Computed values

1. amorphous indium gallium oxide with an atomic In:Ga ratio of 3:1, In atom (bonded to 5 O at 2.09 to 2.28 Å), defect-free quenched configuration #7: r2SCAN (remark: such values missed their lab check, which had only other elements; a learned potential made the glass) quadrupole coupling C_Q of ¹¹⁵In -206 MHz, field-gradient asymmetry η 0.53
2. amorphous In-Zn oxide (In:Zn = 1:1), In atom (bonded to 6 O; 2.70 Å from the defect) at interstitial H (charge +1; as a hydroxyl; nearest metals Zn at 2.2 Å, In at 2.6 Å, In at 2.7 Å, In at 2.7 Å and In at 2.9 Å): LAK on r2SCAN geometries (remark: such values missed their lab check, which had only other elements; a learned potential made the glass) quadrupole coupling C_Q of ¹¹⁵In 168 MHz
3. amorphous indium zinc oxide with an atomic In:Zn ratio of 2:1, In atom (bonded to 6 O at 2.12 to 2.28 Å), defect-free quenched configuration #7: r2SCAN (remark: such values missed their lab check, which had only other elements; a learned potential made the glass) quadrupole coupling C_Q of ¹¹⁵In -169 MHz, field-gradient asymmetry η 0.26
4. amorphous In-Ga-Zn oxide (In:Ga:Zn = 1:3:6), In atom (bonded to 6 O at 2.08 to 2.41 Å), defect-free, quenched sample 6: r2SCAN (remark: such values missed their lab check, which had only other elements; a learned potential made the glass) quadrupole coupling C_Q of ¹¹⁵In -125 MHz, field-gradient asymmetry η 0.86
5. amorphous phase of In-Ga-Zn-O with 2:1:1 cation stoichiometry, In atom (bonded to 5 O at 2.12 to 2.20 Å), defect-free quenched configuration #8: r2SCAN (remark: such values missed their lab check, which had only other elements; a learned potential made the glass) quadrupole coupling C_Q of ¹¹⁵In -82 MHz, field-gradient asymmetry η 0.55
6. amorphous In-Zn oxide (In:Zn = 5:1), In atom (neighbours O at 2.10, 2.11, 2.16, 2.25 and 2.31 Å; H at 2.02 Å; nearest metal In at 3.23 Å; 2.02 Å from the defect) at an O vacancy holding one H (charge +1; as H on metal; the missing O was bonded to 4 In; nearest metals In at 2.1 Å, In at 2.2 Å, In at 2.2 Å, In at 2.4 Å and In at 3.8 Å): r2SCAN (remark: such values missed their lab check, which had only other elements; a learned potential made the glass; includes a lasting rearrangement of the glass) quadrupole coupling C_Q of ¹¹⁵In 151 MHz, field-gradient asymmetry η 0.77
7. amorphous In-Ga oxide (In:Ga = 1:1), In atom (bonded to 5 O at 2.05 to 2.56 Å), defect-free, quenched sample 5: HSE06 on r2SCAN geometries (remark: such values missed their lab check, which had only other elements; a learned potential made the glass) quadrupole coupling C_Q of ¹¹⁵In -210 MHz
8. amorphous-phase In2O3, In atom (bonded to 5 O; 3.70 Å from the defect) at interstitial H (charge +1; as a hydroxyl; nearest metals In at 2.4 Å, In at 2.7 Å, In at 2.8 Å, In at 2.9 Å and In at 3.7 Å): HSE06 on r2SCAN geometries (remark: such values missed their lab check, which had only other elements; a learned potential made the glass) quadrupole coupling C_Q of ¹¹⁵In -132 MHz
9. amorphous In-Ga-Zn oxide (In:Ga:Zn = 2:3:1), In atom (bonded to 6 O; 2.77 Å from the defect) at interstitial H (charge -1; as a hydroxyl; nearest metals Ga at 2.5 Å, In at 2.7 Å, In at 2.8 Å, In at 3.0 Å and Ga at 3.0 Å): HSE06 on r2SCAN geometries (remark: such values missed their lab check, which had only other elements; a learned potential made the glass; it may ionize in a larger cell; metals trap two of the electrons, and in HSE06 such forms are almost never as stable as charge +1) quadrupole coupling C_Q of ¹¹⁵In 289 MHz
10. amorphous indium gallium oxide with an atomic In:Ga ratio of 1:2, In atom (bonded to 5 O; 3.67 Å from the defect) at an O vacancy (charge +2; the missing O was bonded to 1 In and 2 Ga; nearest metals Ga at 2.1 Å, Ga at 2.2 Å, In at 2.9 Å, In at 3.3 Å and Ga at 3.4 Å): HSE06 on r2SCAN geometries (remark: such values missed their lab check, which had only other elements; a learned potential made the glass) quadrupole coupling C_Q of ¹¹⁵In 328 MHz
11. amorphous phase of In-Ga-Zn-O with 3:2:1 cation stoichiometry, In atom (bonded to 6 O; 3.45 Å from the defect) at an O vacancy holding two H (charge 0; as two H on metals; the missing O was bonded to 1 In and 2 Ga; nearest metals Ga at 2.1 Å, In at 2.1 Å, Ga at 2.4 Å, Ga at 3.2 Å and In at 3.7 Å): HSE06 on r2SCAN geometries (remark: such values missed their lab check, which had only other elements; a learned potential made the glass) quadrupole coupling C_Q of ¹¹⁵In 315 MHz
12. amorphous In-Zn oxide (In:Zn = 1:3), In atom (bonded to 5 O; 3.69 Å from the defect) (the lower in coupling of 2 such) at an O vacancy with one H 3.9 Å away (charge -1; as H on metal; the missing O was bonded to 1 In and 3 Zn; the metals nearest to the vacant site are Zn at 1.5 Å, Zn at 1.7 Å, Zn at 1.8 Å, Zn at 2.6 Å and Zn at 2.9 Å): r2SCAN (remark: such values missed their lab check, which had only other elements; a learned potential made the glass; metals trap two of the electrons, and in HSE06 such forms are almost never as stable as charge +1) quadrupole coupling C_Q of ¹¹⁵In -289 MHz, field-gradient asymmetry η 0.82
13. amorphous InGaZnO4, In atom (bonded to 6 O; 3.70 Å from the defect) at an O vacancy holding one H (charge -1; as H on metal; the missing O was bonded to 2 In and 2 Zn; nearest metals Zn at 1.8 Å, Zn at 2.0 Å, In at 2.1 Å, In at 2.6 Å and Zn at 3.8 Å): LAK on r2SCAN geometries (remark: such values missed their lab check, which had only other elements; a learned potential made the glass; it may ionize in a larger cell; metals trap two of the electrons, and in HSE06 such forms are almost never as stable as charge +1) quadrupole coupling C_Q of ¹¹⁵In -94 MHz
14. amorphous phase of In-Ga-Zn-O with 3:1:1 cation stoichiometry, In atom (bonded to 5 O and 1 H; to 6 O without the defect; 2.33 Å from the defect) at an O vacancy holding one H (charge +1; as H on metal; the missing O was bonded to 4 In; nearest metals In at 2.1 Å, In at 2.3 Å, In at 2.3 Å, In at 2.5 Å and In at 3.1 Å): LAK on r2SCAN geometries (remark: such values missed their lab check, which had only other elements; a learned potential made the glass) quadrupole coupling C_Q of ¹¹⁵In -234 MHz
15. amorphous In-Ga-Zn oxide (In:Ga:Zn = 1:2:1), In atom (bonded to 5 O; to 6 O without the defect; 2.11 Å from the defect) at an O vacancy (charge 0; the missing O was bonded to 2 In, 1 Ga and 1 Zn; nearest metals Zn at 1.7 Å, In at 2.1 Å, In at 2.1 Å, Ga at 2.5 Å and In at 3.3 Å): LAK on r2SCAN geometries (remark: such values missed their lab check, which had only other elements; a learned potential made the glass) quadrupole coupling C_Q of ¹¹⁵In 195 MHz
16. amorphous phase of In-Ga-Zn-O with 10:1:1 cation stoichiometry, In atom (neighbours O at 2.12, 2.13, 2.13 and 2.15 Å; H at 1.95 Å; nearest metal In at 3.33 Å; 1.95 Å from the defect) at an O vacancy holding one H (charge +1; as H on metal; the missing O was bonded to 4 In; nearest metals In at 2.1 Å, In at 2.1 Å, In at 2.5 Å, In at 2.9 Å and Zn at 3.7 Å): HSE06 on r2SCAN geometries (remark: such values missed their lab check, which had only other elements; a learned potential made the glass) quadrupole coupling C_Q of ¹¹⁵In 257 MHz, field-gradient asymmetry η 0.59